First-principles data

Formula & Space group & Method & Remark & Effective mass of electrons [m₀] \\
\hline
Ba4 Cl1 Sb1 Te2 & I4/mmm & PBEsol & doubtful & 0.36 \\
aluminum gallium titanium oxide Al2Ga2TiO8 & C2/m & r2SCAN+rVV10 & doubtful & 2.10 \\
Ba-Sr-Sn compound BaSrSn & F-43m & TASK & - & 0.83 \\
sodium lithium telluride NaLiTe & P42/mmc & PBEsol & - & 0.23 \\
As1 Ge1 In1 S1 & P3m1 & r2SCAN+D3(BJ) & - & 0.14 \\
Mg2Pb3S3Se2 & R-3m & TM & - & 0.29 \\
magnesium zinc telluride MgZn5Te6 & P3m1 & TASK & - & 0.18 \\
As1 Cs1 O3 & Pmmn & HLE16 & - & 1.06 \\
barium calcium cadmium telluride BaCaCdTe3 & Cmcm & PBEsol & - & 0.44 \\
calcium zinc oxide CaZnO2 & P3121 & BEEF-vdW & - & 0.40 \\
Ga2 S1 Te4 & C2/m & HSE06+D3(BJ) & - & 0.29 \\
Li2BeZnSb2 & P-4m2 & r2SCAN & doubtful & 0.30 \\
H1 K1 Rb2 Te1 & P4/mmm & PBEsol & - & 0.44 \\
TlPbTeI & R3m & rSCAN & - & 0.57 \\
Y2Sc2InN5 & Immm & HLE16 & - & 0.42 \\
Ag1 Al1 P2 S1 Se5 & P1 & r2SCAN+D3(BJ) & - & 0.27 \\